Computed values

Calculations on the Ca-H pair (Ca_Zr–H_i) in monoclinic zirconia (P21/c, No. 14) (charge -1, atom: Ca with 1 H at 2.19 Å and 7 O at 2.25 to 2.38 Å, part of the defect) with PBEsol ΔSCF on r2SCAN geometries (remark: such values missed their lab check, which had only other elements) yield a Ca 2p core-level binding energy shift relative to substitutional Ca on the Zr site in charge state -2 of 0.31 eV.